Q: What does PBEsol+D3(BJ) give for InSbSe₃ [R3m] (remark: doubtful: the gap is so narrow that the bands may be inverted)?
A: The direction-averaged hole mass mh (harmonic mean) is 0.284 m₀.

Task: estimate the PET-MAD-S 1.6 (machine-learned potential) result for TaWCN [R3m] (uniaxial strain ε = -1.5% along [0001]).
Answer: V/N 10.7 Å³ per atom

Task: estimate the LDA result for CdPO₃ [R3] (uniaxial strain ε = -1.2% along [0001]) (remark: doubtful).
Answer: direction-averaged hole mass mh (harmonic mean) 5.001 m₀

Q: What does GGA-PBEsol give for KBiHf₂O₆ [Amm2]?
A: The effective mass of electrons is 1.07 m₀.

Task: estimate the RPBE+SOC result for a two-dimensional (2D) nanosheet of WMo₂S₆ (ε_biax = +2.4% in plane).
Answer: direction-averaged hole mass mh (harmonic mean) 2.245 m₀

Q: What does GGA-PBE give for Bi₂ScAlO₆ [P4/mmm] (4 GPa)?
A: The V/N is 12.0 Å³ per atom.

Task: estimate the r²SCAN result for Cu2PH [P-6m2] (at 6 GPa).
Answer: V/N 13.0 Å³ per atom

Q: What does WC give for L12 PdCo₃ (remark: doubtful: it includes the strain energy of another functional's geometry)?
A: The E_f is 0.07 eV atom⁻¹.